Simulation summary

formula; space group; case; functional; remark; result
monoclinic ZrO2; P21/c; Nb on Zr's site next to interstitial F, charge +1, spin 1/2, about C1 symmetry, nucleus: Zr with 7 O at 2.05 to 2.28 Å, 4.27 Å from the atom with the most spin; DD-PBE0 on HSE06 geometries; a lower, rearranged state exists; "⁹¹Zr quadrupole coupling constant CQ -27.5 MHz; site spin magnetisation (Voronoi-cell integration) 0.005 electrons"
hafnium zirconate; Pc, No. 7; Ga substituting for Hf next to W substituting for Hf, polar orthorhombic phase, Hf and Zr in alternate (001) planes, charge 0, spin 1/2, about C1 symmetry, nucleus: Zr with 7 O at 2.06 to 2.27 Å, 3.39 Å from the atom with the most spin; HSE06; not checked against measurements; "⁹¹Zr quadrupole coupling constant CQ 30.8 MHz; ηQ 0.60"